Computed values

SrSiTeO6 in P312, (11-22) surface
functional: r²SCAN
surface formation energy: 1.1 J/m²

hexagonal ordered Ba0.5Ca0.5Ag2 (10-13) in P6/mmm
functional: r²SCAN
surface formation energy: 0.7 J/m²

rhombohedral Ba4CrHfMo2O12 in R-3m
functional: r²SCAN
ΔEf: -2.9 eV/atom

rhombohedral La7Y2BiP6S2 in R-3
functional: r²SCAN
ΔEf: -1.9 eV/atom

monoclinic Ac2O3 in C2/m
functional: GGA-PBEsol
ΔEf: -3.3 eV/atom

triclinic Hg2S2O6 in P-1
functional: rev-vdW-DF2
ρ: 5.75 g/cm³

monoclinic Ba3Nb5O14N in Pc
functional: r2SCANh
ΔEf: -3.0 eV/atom

triclinic Hg11ZnS12 (22-1) in P1
functional: r²SCAN
surface formation energy: 0.2 J/m²